At the r²SCAN, harmonic level, ScPt$_{5}$Si (P4/mmm) shows a r2SCAN-calculated lowest optical vibrational frequency at Γ (minus sign for imaginary modes) of 81 cm⁻¹, an ω$_{max}$(Γ) (r2SCAN, no LO-TO splitting) of 371 cm⁻¹, a min. cell-doubling phonon freq. (r2SCAN, imaginary as negative) of 45 cm⁻¹, a frequency of the most unstable phonon mode from r2SCAN (negative, or 0 if all modes are stable) of 0 cm⁻¹, a phonon cutoff frequency from r2SCAN of 371 cm⁻¹ and a centre of gravity of the r²SCAN vibrational density of states of 167 cm⁻¹.